First-principles data

With transition-state theory on HSE06-D3(BJ)//r2SCAN+rVV10, we obtain for Si(NCO)4 adsorbed on a full inhibitor layer of (dimethylamino)trimethylsilane (bound by SiMe3(NMe2) + H* → SiC3H9* + C2H7N; 0.7 per nm²) on SiOCH model surface of methylated a-SiO<sub>2</sub> (2.8 Si-CH<sub>3</sub>/nm², 1.4 OH/nm²) (1.45 nm² slab cell, gas phase at 10 Pa) (remark: not checked against measurements; one patch of a glass that a learned potential made; the slab may have a lower form; with estimated vibrations) a log10 θ<sub>eq</sub> of the intact molecule at 250 °C, neglecting reactions of -6.5. With transition-state theory on optB88-vdW//r2SCAN+rVV10, we obtain for HfCl4 adsorbed on a full inhibitor layer of (dimethylamino)dimethyl(3,3,3-trifluoropropyl)silane (bound by SiMe2(C2H4CF3)(NMe2) → SiC6H13NF3* + CH3*; 1.3 per nm²) on W (110), bare (1.48 nm² slab cell, gas phase at 10 Pa) (remark: not checked against measurements; the inhibitors move aside, over an unknown barrier; with estimated vibrations) a log10 θ<sub>eq</sub> of the intact molecule at 250 °C, neglecting reactions of -0.1. With transition-state theory on r2SCAN+rVV10, we obtain for Mo(CO)6 adsorbed on a full inhibitor layer of aniline (bound by aniline → C6H6N* + ½ H2; 4.5 per nm²), less one molecule per cell, on bare TiN(100) (1.78 nm² cell, gas at 10 Pa) (remark: not checked against measurements; its electronic state is in doubt; with estimated vibrations) a log10 θ<sub>eq</sub> of the intact molecule at 250 °C, neglecting reactions of -7.2. With transition-state theory on optB88-vdW//r2SCAN+rVV10, we obtain for tricarbonyl(trimethylenemethane)ruthenium adsorbed on a full inhibitor layer of butyl(dimethylamino)dimethylsilane (bound by SiMe2(nBu)(NMe2) → SiC8H20N* + ½ H2; 1.9 per nm²) on Ru (0001), bare (1.57 nm² slab cell, gas phase at 10 Pa) (remark: not checked against measurements; it binds more strongly between the inhibitors; with estimated vibrations) a log10 θ<sub>eq</sub> of the intact molecule at 250 °C, neglecting reactions of -8.3. With transition-state theory on HSE06-D3(BJ)//r2SCAN+rVV10, we obtain for tetrakis(dimethylamido)hafnium adsorbed on a full inhibitor layer of butyl(dimethylamino)dimethylsilane (bound by SiMe2(nBu)(NMe2) + H* → SiC6H15* + C2H7N; 2.5 per nm²) on amorphous HfO<sub>2</sub> with 6.7 OH/nm² (1.19 nm² slab cell, gas phase at 10 Pa) (remark: not checked against measurements; one patch of a glass that a learned potential made; with estimated vibrations) a log10 θ<sub>eq</sub> of the intact molecule at 250 °C, neglecting reactions of -8.0. Calculations on H2 adsorbed on a full inhibitor layer of trimethoxy(propyl)silane (bound by Si(nPr)(OMe)3 → SiC5H13O2* + CH2O* + ½ H2; 2.0 per nm²) on Mo (110), bare (1.54 nm² slab cell, gas phase at 10 Pa) with transition-state theory on optB88-vdW//r2SCAN+rVV10 (remark: r2SCAN+rVV10 missed its lab check on layers' densities and losses) yield a log10 θ<sub>eq</sub> of the intact molecule at 250 °C, neglecting reactions of -6.3. Calculations on bis(cyclopentadienyl)ruthenium adsorbed on clean a-Al<sub>2</sub>O<sub>3</sub> surface (1.11 nm² slab cell, gas phase at 10 Pa) with transition-state theory on rev-vdW-DF2//r2SCAN+rVV10 (remark: this method missed its lab check on desorption; includes a rearrangement of the surface; one patch of a glass that a learned potential made) yield a log10 θ<sub>eq</sub> of the intact molecule at 250 °C, neglecting reactions of -3.0. Calculations on HfCl4 adsorbed on a full inhibitor layer of benzoic acid (bound by PhCOOH → C7H5O2* + ½ H2; 5.4 per nm²) on Cu (111), bare (1.48 nm² slab cell, gas phase at 10 Pa) with transition-state theory on rev-vdW-DF2//r2SCAN+rVV10 (remark: not checked against measurements; with estimated vibrations) yield a log10 θ<sub>eq</sub> of the intact molecule at 250 °C, neglecting reactions of -10.2.